Simulation summary

Compound & System & Method & Remark & Result \\
\hline
Ti(NH$_2$)Cl$_2$* → Ti(NH)Cl$_2$* + H* on N/Ti-terminated TiN(100) & - & RPBE//rev-vdW-DF2 & this method puts whole depositions too far uphill & reaction energy at infinite separation of the adsorbed species 0.34 eV \\
dissociation of adsorbed CCOH into adsorbed CCO and H on Ru(10-15) & - & r²SCAN+rVV10//rev-vdW-DF2 & not checked against measurements & reaction energy at infinite separation of the adsorbed species -0.48 eV \\
amorphous Al$_2$O$_3$ with 7.2×10¹⁴ OH/cm² & reaction O-H* + Ru(EtCp)2 → O-Ru(EtCp)* + EtCpH (Ru(EtCp)2 = bis(ethylcyclopentadienyl)ruthenium) at a full inhibitor layer of ethanol (bound by EtOH + OH* → C2H5O* + H2O; 5.4 per nm²), less one molecule per cell,, in-plane cell area 1.11 nm² & ωB97M-V//r²SCAN+rVV10 & not checked against measurements; one patch of a glass that a learned potential made; the slab has a lower form & E(adsorbed products) − E(separated reactants) 1.57 eV; overall energy change of reaction from isolated reactants to isolated products 2.05 eV \\
on-surface decomposition Al(N(CH$_3$)$_3$)* → Al* + N(CH$_3$)$_3$* over Al/Co-terminated CoAl(110) & - & RPBE//rev-vdW-DF2 & this method puts whole depositions too far uphill & reaction energy at infinite separation of the adsorbed species 0.82 eV \\
elementary step BHOH* + * → BH* + OH* on W(110) & - & r²SCAN+rVV10//rev-vdW-DF2 & not checked against measurements & reaction energy at infinite separation of the adsorbed species -0.21 eV \\
conversion of the ring species cyclo[C(CHC)CCHCHCH]* to cyclo[C(CHC)CCCHCH]* with release of H* onto Rh(211) & - & optB88-vdW//rev-vdW-DF2 & not checked against measurements & reaction energy at infinite separation of the adsorbed species 0.16 eV \\
dissociation of adsorbed CH$_3$C(CH$_2$)CH$_3$ into adsorbed CH$_3$C(CH$_2$)CH$_2$ and H on Cu(111) & - & rev-vdW-DF2 & not checked against measurements & reaction energy at infinite separation of the adsorbed species 0.46 eV \\
bond-breaking step MoO$_2$I* → MoOI* + O* on oxygen-precovered molybdenum (110), 6.2 O nm⁻² & slab cell with a surface area of 1.12 nm² & RPBE//rev-vdW-DF2 & this method puts whole depositions too far uphill; the layer rearranges into a higher form than its reference, and a lower one may exist & reaction energy at infinite separation of the adsorbed species -0.51 eV \\
breakup of surface-bound CCCCC into adsorbed CCCC and a C adatom on the aluminum-terminated (110) face of gamma-phase TiAl & - & optB88-vdW//rev-vdW-DF2 & not checked against measurements & reaction energy at infinite separation of the adsorbed species 0.32 eV \\
amorphous hydrogenated silicon-rich nitride (SiN:H) with 13 atomic percent hydrogen (simulation cell Si$_{52}$N$_{56}$H$_{16}$) & reaction Si-N + NH3 → Si-NH2 + H-N of one molecule with one Si-N bond, single site chosen for low TS energy: bond length 1.78 Å, attacked Si bound to 3 N and 1 Si, leaving N bound to 3 Si, Si–N–Si angles of 103° and 113° to the reacting bond & r²SCAN+rVV10 & this method missed its lab check on reaction energies; the glass is a bond-switching model & Δ$_r$E relative to the infinitely separated molecule and glass, negative if exoergic -0.29 eV \\
amorphous SiO_x (x = 1.75) in a supercell of composition Si$_{40}$O$_{70}$ & reaction Si-O + NH3 → Si-NH2 + H-O of one molecule with one Si-O bond, for cleavage of one representative 1.63 Å bond between the attacked Si, bound to 3 O and 1 Si, and the leaving O, bridging 2 Si at 144° & r²SCAN on r²SCAN+rVV10 geometries & the same calculation in r2SCAN+rVV10 missed its lab check on reaction energies; the glass is a bond-switching model; other bonds change too & Δ$_r$E relative to the infinitely separated molecule and glass, negative if exoergic 1.43 eV \\
CHCHCO* + O* -> CCHCO* + OH* on Ni (111) & - & r²SCAN+rVV10//rev-vdW-DF2 & not checked against measurements & reaction energy at infinite separation of the adsorbed species 0.16 eV \\
CH$_3$NCH$_2$* decomposition to CH$_3$NCH* + H* on the Si termination of C49-TiSi$_2$(021) in the a < c < b cell setting & - & r²SCAN+rVV10//rev-vdW-DF2 & not checked against measurements & reaction energy at infinite separation of the adsorbed species -0.13 eV \\
amorphous HfO$_2$ with 6.7×10¹⁴ OH/cm² & reaction [C6H6N]* + Hf(MeCp)2Me(OMe) → Me* + [C6H6N]Hf(MeCp)2(OMe) (Hf(MeCp)2Me(OMe) = methoxo(methyl)bis(methylcyclopentadienyl)hafnium) at a full inhibitor layer of aniline (bound by aniline + OH* → C6H6N* + H2O; 4.2 per nm²), in-plane cell area 1.19 nm² & r²SCAN+rVV10 & not checked against measurements; one patch of a glass that a learned potential made & E(adsorbed products) − E(separated reactants) -0.55 eV; overall energy change of reaction from isolated reactants to isolated products 0.38 eV \\
hydroxylated monoclinic ZrO$_2$(-111) with 4.5 bridging OH nm⁻² & reaction OH* + AcOH → OAc* + H2O (AcOH = acetic acid), in-plane cell area 1.33 nm² & rev-vdW-DF2//r²SCAN+rVV10 & not checked against measurements; the product isn't quite the equation's & E(adsorbed products) − E(separated reactants) -1.48 eV; overall energy change of reaction from isolated reactants to isolated products -1.00 eV \\
CHOH* → HCO* + H* on Al/Ni-terminated NiAl(110) & - & optB88-vdW//rev-vdW-DF2 & not checked against measurements & reaction energy at infinite separation of the adsorbed species -0.51 eV \\
scission of chemisorbed CH$_2$C(CH)CCH into adsorbed CH$_2$C(C)CCH and adsorbed H on CsCl-type RuSi(110) with Ru/Si termination & - & optB88-vdW//rev-vdW-DF2 & not checked against measurements & reaction energy at infinite separation of the adsorbed species 0.71 eV \\
cyclo[CH$_2$CH$_2$CH$_2$CH$_2$CH$_2$CH$_2$CH$_2$CH$_2$]* → cyclo[CH$_2$CH$_2$CH$_2$CH$_2$CH$_2$CH$_2$CH$_2$CH]* + H* on Al-terminated θ-CuAl$_2$(001) & - & rev-vdW-DF2 & not checked against measurements & reaction energy at infinite separation of the adsorbed species 0.36 eV \\
CH$_2$CCH* → CH$_2$CC* + H* on the N-terminated ε-TaN(10-11) surface & - & RPBE//rev-vdW-DF2 & not checked against measurements & reaction energy at infinite separation of the adsorbed species 0.00 eV \\
reaction Sc(acac)2* → Sc(CH3C(O)CHC(CH2)O)(acac)* + H* on Al/Sc-terminated Al3Sc(111) & acac: acetylacetonate & rev-vdW-DF2 & this method puts whole depositions too far uphill & reaction energy at infinite separation of the adsorbed species -0.17 eV \\
reaction SiH* → H* + Si* on Si-terminated Mo$_5$Si$_3$(110) & - & r²SCAN+rVV10//rev-vdW-DF2 & not checked against measurements & reaction energy at infinite separation of the adsorbed species 0.00 eV \\
H-passivated Si$_{0.75}$Ge$_{0.25}$(001)-(2×1) strained to the Si lattice constant (−1.0%) & reaction H* + H* → H2(g) (recombinative desorption) at neighbouring atoms of two dimers in one row (Ge-H and Ge-H), in-plane supercell area 2.36 nm² & rev-vdW-DF2//r²SCAN+rVV10 & not checked against measurements; its electronic state is in doubt; one random arrangement of the alloy & reaction energy with products still adsorbed 1.41 eV; desorption energy of the gaseous product 0.13 eV \\
the reaction CHCC* → CH* + C2* on Mo/Si-terminated tetragonal MoSi2(110) & - & RPBE//rev-vdW-DF2 & not checked against measurements & reaction energy at infinite separation of the adsorbed species -0.87 eV \\
SiClI$_2$* -> SiClI* + I* on IrSi(011) with Si termination, in the b < a < c setting & - & rev-vdW-DF2 & not checked against measurements & reaction energy at infinite separation of the adsorbed species -0.71 eV \\